CHCCHCC(ads) on RuAl(110) with Al/Ru termination by rev-vdW-DF2 -> shortest C–Ru bond length between adsorbate and surface 1.98 Å, shortest C–Al bond length between adsorbate and surface 2.14 Å, longest C-C bond length in the adsorbate 1.45 Å, C-H bond length of the adsorbed species 1.10 Å
hexagonal lanthanum sesquioxide, bismuth replacing lanthanum, net spin 0 μB at charge +2 and 1 μB at charge +1 by DFT-HSE06 (remark: one charge is never the lowest (negative U); one vibration describes it poorly; such barriers missed their lab check, and real ones can be far lower) -> classical barrier to electron trapping by the defect in charge state +2, from configuration-coordinate curves 1.29 eV, Marcus barrier height for electron trapping at the defect with charge +2 0.36 eV
HCOOH* → COOH* + H* on Rh(211) precovered with 9.4 CO/nm², 1.07 nm² cell by harmonic transition-state theory on r2SCAN+rVV10//rev-vdW-DF2 (remark: the same calculation in rev-vdW-DF2 missed its lab check on clean surfaces' barriers; the barrier may be too high, as the path starts above the reactants' lowest state; any barrier to entering the layer is left out; the slab's lower magnetic state isn't used) -> log10(sr) at 300 °C, with sr the reactive sticking coefficient without blocking by the layer -3.3
reaction SiCl4* → SiCl3* + Cl* on Si-terminated PtSi(011) (axes b < a < c) precovered with 5.1 Cl per nm², 1.58 nm² cell by harmonic transition-state theory on RPBE//rev-vdW-DF2 (remark: the barrier may be too high, as the path starts above the reactants' lowest state; the layer rearranges into a higher form than its reference, and a lower one may exist; the reactant is unbound in this method, so this means little) -> log10 k_fwd (s⁻¹) at 200 °C -21.1, log10 k_fwd (s⁻¹) at 300 °C -15.4, log10 k_fwd (s⁻¹) at 400 °C -11.3